According to RPBE + transition-state theory with r2SCAN vibrations, LuSi (space group Cmcm, #63) (0.2 at.% Si-rich) (remark: the same calculation in r2SCAN missed its lab check on diffusion in compounds; a lower path may exist) has a Arrhenius activation energy at 300 °C of the net-transport (not tracer) diffusivity of Lu (along b) of 2.28 eV, a log10 of the net-transport (not tracer) diffusivity of Lu in cm²/s at 100 °C (along b) of -35.9, a log10 of the net-transport (not tracer) diffusivity of Lu in cm²/s at 300 °C (along b) of -25.1 and a log10 of the net-transport (not tracer) diffusivity of Lu in cm²/s at 400 °C (along b) of -22.2.